Computed values

ordered GaP0.5As0.5 (space group P3m1, #156), (11-20) slab, 3.9-Å-thick slab by PBEsol => electron affinity 3.8 eV